{"compound": "Hf2 Mn1 O9 Sr3", "space_group": "P-3m1", "method": "r2SCAN+U", "B/G ratio": 1.61, "longitudinal elastic wave velocity (vl) [km/s]": 6.78, "transverse speed of sound [km/s]": 3.95, "average speed of sound [km/s]": 4.38, "Debye temperature TD [K]": 558, "minimum lattice thermal conductivity κ_min [W/(m·K)]": 1.5}
{"compound": "As1 Ge1 Ir2 La1", "space_group": "P4/nmm", "method": "r2SCAN meta-GGA", "ωp [eV]": 3.58, "Fermi-surface rms average of vF [×10⁵ m/s]": 5.18, "resistivity–mean free path product (ρλ) [×10⁻¹⁶ Ω m²]": 20.8, "smallest principal plasma frequency [eV]": 2.36, "ħω_p (max) [eV]": 4.05, "ρλ product along the best axis [×10⁻¹⁶ Ω m²]": 16.3}
{"compound": "Eu1 F7 K3", "space_group": "Cm", "method": "r2SCAN meta-GGA", "net spin moment [Bohr magnetons per atom]": 0.45}
{"compound": "Hf2ZrN", "space_group": "Pnna", "method": "r2SCAN meta-GGA", "Fermi-level DOS projected onto Hf 5d orbitals (per eV per Hf atom)": 0.43, "Fermi-level DOS projected onto Zr 4d orbitals (per eV per Zr atom)": 0.51, "Fermi-level DOS projected onto N 2p orbitals (per eV per N atom)": 0.041}